First-principles data

DFT (PBE) gives PtB (platinum monoboride) (space group P6_3/mmc, #194) a K0 of 260 GPa.
DFT (PBE) predicts that CeNi4B (space group P6/mmm, #191) has a K0 of 158 GPa.
DFT (r2SCAN) gives IrHg (space group P4/mmm, #123) a K0 of 186 GPa.
DFT (r2SCAN) gives ScTa3S6 (space group P6322) a K0 of 100 GPa.
DFT (PBE) gives Pd3Ga (space group I4/mcm) a K0 of 153 GPa.
DFT (r2SCAN) gives LuMnSi2 (space group I4_1/amd, #141) a K0 of 127 GPa.
r2SCAN+U gives Mn2HF3 (space group P-421m) a K0 of 81 GPa.
DFT (r2SCAN) predicts that VCoNi (space group Imm2, #44) (non-spin-polarized) has a K0 of 237 GPa.